First-principles data

* cubic Al<sub>13</sub>Mn<sub>4</sub>Si<sub>4</sub> (F-43m): r2SCAN meta-GGA CIE L* 78, CIELAB red-green coordinate a* -1, yellowness (b*) -2, CIELAB chroma C* 2
* cubic AgGaScY (F-43m): r2SCAN meta-GGA CIE L* 72, CIELAB red-green coordinate a* 4, yellowness (b*) 2, CIELAB chroma C* 4
* monoclinic Ni<sub>6</sub>PdV<sub>2</sub> (C2/m): r2SCAN meta-GGA CIE L* 88, CIELAB red-green coordinate a* 0.00, yellowness (b*) 0.00, CIELAB chroma C* 0.00
* trigonal AlHf<sub>2</sub>Rh<sub>3</sub> (P-3m1): r2SCAN meta-GGA CIE L* 70, CIELAB red-green coordinate a* 5, yellowness (b*) 2, CIELAB chroma C* 5
* NbCo2Rh (P4/mmm): r2SCAN meta-GGA CIE L* 85, CIELAB red-green coordinate a* 0.00, yellowness (b*) -1, CIELAB chroma C* 1
* LaMg5Pd2 (Immm): r2SCAN meta-GGA CIE L* 87, CIELAB red-green coordinate a* -1, yellowness (b*) 7, CIELAB chroma C* 7
* tetragonal AsInPt<sub>6</sub> (P4/mmm): r2SCAN meta-GGA CIE L* 81, CIELAB red-green coordinate a* 1, yellowness (b*) -2, CIELAB chroma C* 2
* tetragonal CaSn<sub>2</sub>Y<sub>2</sub> (P4/mbm): r2SCAN meta-GGA CIE L* 75, CIELAB red-green coordinate a* -2, yellowness (b*) 1, CIELAB chroma C* 3
* orthorhombic GaMg<sub>6</sub>Si<sub>2</sub> (Immm): r2SCAN meta-GGA CIE L* 85, CIELAB red-green coordinate a* 2, yellowness (b*) -3, CIELAB chroma C* 3
* monoclinic Al<sub>11</sub>IrLa (C2/m): r2SCAN meta-GGA CIE L* 88, CIELAB red-green coordinate a* 0.00, yellowness (b*) 3, CIELAB chroma C* 3
* tetragonal HfZnZr (I4mm): r2SCAN meta-GGA CIE L* 79, CIELAB red-green coordinate a* 1, yellowness (b*) 1, CIELAB chroma C* 1
* orthorhombic MgPtZn (Cmcm): r2SCAN meta-GGA CIE L* 87, CIELAB red-green coordinate a* 1, yellowness (b*) 11, CIELAB chroma C* 11
* tetragonal Ag<sub>3</sub>IrMg<sub>4</sub> (P4/mmm): r2SCAN meta-GGA CIE L* 86, CIELAB red-green coordinate a* 2, yellowness (b*) 0.00, CIELAB chroma C* 2
* hexagonal Lu<sub>5</sub>Si<sub>3</sub> (P6<sub>3</sub>/mcm): r2SCAN meta-GGA CIE L* 76, CIELAB red-green coordinate a* 3, yellowness (b*) 0.00, CIELAB chroma C* 3
* tetragonal PdPt<sub>15</sub>Zn<sub>4</sub> (P4/mmm): r2SCAN meta-GGA CIE L* 85, CIELAB red-green coordinate a* 0.00, yellowness (b*) 4, CIELAB chroma C* 4
* trigonal Al<sub>2</sub>La<sub>2</sub>PdPt<sub>3</sub> (P3m1): r2SCAN meta-GGA CIE L* 71, CIELAB red-green coordinate a* 11, yellowness (b*) -1, CIELAB chroma C* 11
* cubic B<sub>6</sub>Nb<sub>3</sub>Ni<sub>20</sub> (Fm-3m): r2SCAN meta-GGA CIE L* 81, CIELAB red-green coordinate a* 3, yellowness (b*) 2, CIELAB chroma C* 3
* orthorhombic CaCu<sub>3</sub>Sr (Cmcm): r2SCAN meta-GGA CIE L* 81, CIELAB red-green coordinate a* -1, yellowness (b*) 8, CIELAB chroma C* 8
* hexagonal Al<sub>3</sub>Ca<sub>3</sub>CuGe<sub>2</sub> (P-62m): r2SCAN meta-GGA CIE L* 80, CIELAB red-green coordinate a* 0.00, yellowness (b*) 3, CIELAB chroma C* 3
* tetragonal HfMo<sub>2</sub> (I4/mmm): r2SCAN meta-GGA CIE L* 81, CIELAB red-green coordinate a* -1, yellowness (b*) 0.00, CIELAB chroma C* 1
* LaAgAu4Ga2 (R-3m): r2SCAN meta-GGA CIE L* 84, CIELAB red-green coordinate a* 2, yellowness (b*) 5, CIELAB chroma C* 5
* monoclinic Ba<sub>2</sub>PdPt (P2<sub>1</sub>/m): r2SCAN meta-GGA CIE L* 71, CIELAB red-green coordinate a* -2, yellowness (b*) 1, CIELAB chroma C* 3
* hexagonal AsNV<sub>2</sub> (P6<sub>3</sub>/mmc): r2SCAN meta-GGA CIE L* 81, CIELAB red-green coordinate a* -3, yellowness (b*) 6, CIELAB chroma C* 7
* rhombohedral LaPt<sub>9</sub>Sr<sub>2</sub> (R-3m): r2SCAN meta-GGA CIE L* 81, CIELAB red-green coordinate a* 0.00, yellowness (b*) 4, CIELAB chroma C* 4
* HfTiRuIr (F-43m): r2SCAN meta-GGA CIE L* 75, CIELAB red-green coordinate a* 0.00, yellowness (b*) -1, CIELAB chroma C* 1
* tetragonal Ag<sub>2</sub>AuGeTe<sub>4</sub> (I-42m): r2SCAN+rVV10 CIE L* 56, CIELAB red-green coordinate a* 2, yellowness (b*) -8, CIELAB chroma C* 8
* hexagonal N<sub>4</sub>SrZr<sub>3</sub> (P6<sub>3</sub>/mmc): r2SCAN meta-GGA CIE L* 71, CIELAB red-green coordinate a* 33, yellowness (b*) 46, CIELAB chroma C* 57
* hexagonal Ge<sub>6</sub>MgV<sub>6</sub> (P6/mmm): r2SCAN meta-GGA CIE L* 74, CIELAB red-green coordinate a* -1, yellowness (b*) 3, CIELAB chroma C* 3
* tetragonal Ag<sub>6</sub>In<sub>2</sub>Sr (P4/mmm): r2SCAN meta-GGA CIE L* 89, CIELAB red-green coordinate a* 1, yellowness (b*) 3, CIELAB chroma C* 3
* tetragonal MgNi<sub>4</sub>P<sub>3</sub> (P4/mmm): r2SCAN meta-GGA CIE L* 67, CIELAB red-green coordinate a* 9, yellowness (b*) -6, CIELAB chroma C* 11
* Ca4PdAl3 (Pmm2): r2SCAN meta-GGA CIE L* 82, CIELAB red-green coordinate a* 2, yellowness (b*) 1, CIELAB chroma C* 3
* tetragonal BaBi<sub>2</sub>Ni<sub>2</sub> (I4/mmm): r2SCAN meta-GGA CIE L* 68, CIELAB red-green coordinate a* 4, yellowness (b*) 6, CIELAB chroma C* 8